First-principles data

r²SCAN+U gives FeAlO3 (iron aluminum oxide) (R3c, no. 161) a calculated Eg^dir of 2.79 eV. HSE gives InHf2O5F (Imm2, no. 44) a calculated Eg^dir of 5.06 eV, a volumetric mass density of 9.43 g/cm^3 and a formation energy ΔEcp relative to the most competing phases of 119 meV atom⁻¹.